Calculated properties

Rb2GaScO4 (P2/m) by DFT-r2SCAN -> mean distance from the Rb site to its 6 nearest neighbours 2.809 Å
SrBaAg2Sb2 (P-4m2) by SCAN -> formation energy -0.6 eV/atom
GaInSe2 (P3m1), P = 2 GPa by r²SCAN+D3(BJ) -> volume 25 Å³/atom
VTa3Hf2C6 (P3m1) by PET-OMAD-S (machine-learned potential) -> volume 11 Å³/atom
Zn3MgS2Te2 (R3m) by DFT-PBEsol -> mean electron effective mass 0.13 m_e
Sc3As2 (R-3m) by DFT-r2SCAN (remark: without LO-TO splitting) -> highest zone-center phonon frequency 258 cm-1
HfBa2S4 (I4/mmm), biaxially strained by -2.25% in the (001) plane by HLE16 -> calculated smallest direct gap 1.228 eV
Pt2TaS3Te2Se (Cm) by rVV10 -> volume 23 Å³/atom
chromium disilicide (P4/mmm) by WC (remark: not the ground state) -> net magnetic moment 0.5 μB/atom
Ba2NF (R-3m), biaxially strained by +2.4% in the (0001) plane by r²SCAN+D4 -> lowest optical phonon at the zone centre (negative if imaginary) 41.48 cm⁻¹
Hf4CN3 (P4/mmm) by DFT-r2SCAN -> resistivity from phonons at 300 K (in the basal plane) 16.00 μΩ cm, resistivity from phonons at 300 K (along c) 18.27 μΩ cm, electron-phonon coupling constant λ 0.724, electrons' mean free path at 300 K 5.525 nm
VBa2O4 (I4/mmm) by DFT-PBEsol -> net magnetic moment 0.1 μB/atom
MnCo3 (R-3m) by DFT-PBEsol (remark: doubtful) -> volume 10 Å³/atom
WNa3O3F3 (R3) by DFT-r2SCAN -> volume 13 Å³/atom
BaSrCd2O2S2 (P3m1) by LDA+U -> calculated band gap 1.7 eV
Zn2BaCs2Se4 (C2/m) by DFT-r2SCAN -> volume 33 Å³/atom
BaB2C2 (I4/mcm) by PET-OMAD-S (machine-learned potential) -> bulk modulus 126 GPa
Ga4InP3As2 (R3m), uniaxial strain ε = +0.5% along [11-20] by DFT-r2SCAN -> energy relative to the unstrained cell 0.211 meV/atom, uniaxial stress, positive in tension 0.605 GPa
Cu2AuAg5 (I4/mmm) by DFT-r2SCAN -> resistivity from phonons at 300 K (along c) 3.388 μΩ cm, electrons' mean free path at 300 K 29.84 nm
HgCd3STe3 (P3m1) by DFT (LDA) (remark: without LO-TO splitting) -> highest zone-center phonon frequency 271 cm-1
CaBaSeS (P1) by SevenNet-l3i5 (machine-learned potential) -> transverse speed of sound in a polycrystal 2.344 km/s, elastic Debye temperature 250.5 K
Zn2HgCdSe4 (P-42m), under +1.5% shear between [110] and [001] by Stillinger-Weber (force field) -> energy relative to the unstrained cell 0.478 meV/atom, shear stress 0.406 GPa
InPd3 (Pm-3m), biaxially strained by +0.75% in the (111) plane by DFT-HSE06 (remark: doubtful: the k-mesh, or the interpolation on it, may be too coarse) -> density of states within about 0.2 eV of the Fermi level 0.485 states/eV per atom
Zn2OCl2 (P-3m1) by r²SCAN+D3(BJ) (remark: without LO-TO splitting) -> highest zone-center phonon frequency 418 cm-1